Simulation summary

crystal & theory & volume added by the dopant [Å³] & energy left once the dopant is taken out [eV] & volume change left once the dopant is taken out, in size [Å³] \\
\hline
wide sample 5 of the Si/amorphous Ti₀.₅₀Si₀.₅₀ junction with Si replaced by Se at site 14 of the film (coordination shell of 5 Ti and 3 Si) & r²SCAN & 4.81 & 0.00048 & 0.25 \\
Ga for Ge in plane 1 (site 4, with 2 Ti, 1 Ge and 2 Si as neighbours) at a contact of amorphous Ti0.33(Si,Ge)0.67 on Si0.5Ge0.5, sample 4 & r²SCAN & -0.144 & 0.00099 & 0.24 \\
substitutional S on Si site 1 (2 Ti and 3 Si neighbors) in layer 1 of the a-Ti₀.₃₃Si₀.₆₇/Si interface (sample 1) & r²SCAN & 0.470 & 0.00036 & 0.13 \\
phosphorus impurity occupying silicon site 1 in plane 4, surrounded by 4 Si, at an amorphous Ti₀.₃₃Si₀.₆₇ contact on silicon (sample 3) & r²SCAN & -1.77 & 0.00051 & 0.37 \\